First-principles data

## NiPtMn2 (I4/mmm, No. 139)
WC results
remark: not the ground state; doubtful: it includes the strain energy of another functional's geometry
mixing enthalpy with respect to P4/mmm NiMn and P4/mmm PtMn: 11.82 meV atom⁻¹